- monoclinic TiSiN2O (Cc, #9), (0 1 0) surface, 8.7 Å film: HSE06 ionization potential 5.95 eV
- rhombohedral MnFe3 (R-3m, #166): LDA density of states within about 0.4 eV of the Fermi level 1.278 states/eV per atom, spin polarisation near the Fermi level 40.58 %, largest spin moment on one atom 2.031 μB
- monoclinic AgAlCl4 (C2/m, #12), two-dimensional structure, 3 layers: PBE+D3(BJ) mean distance to the nearest neighbour 2.389 Å, height between the outermost atoms 14.10 Å, mean spacing of the layers 5.673 Å
- monoclinic ordered Sn0.25Ge0.75 (C2/m, #12), (0 0 1) surface, 21.4 Å film, hydrogen-capped: PBEsol work function 4.31 eV
- orthorhombic CuAl2 (Cmmm, #65), (0 1 0) surface, 5.8 Å film: PET-OMAD-S (machine-learned potential) surface energy 1.20 J/m²
- hexagonal NiHI (P6_3/mmc, #194), (11-20) surface, 8.8 Å film: PET-OMat-S (machine-learned potential) surface energy 0.19 J/m²
- α-cristobalite SiO2 (P43212), (001) surface, 8.8 Å film: PBE ionization potential 7.80 eV [measured: SiO2 (amorphous): ionisation energy 9.4 eV]
- rhombohedral ordered Ga0.5Al0.5P (R3m, #160), (11-20) surface, 7.8 Å film: PBE+D3 ionization potential 5.59 eV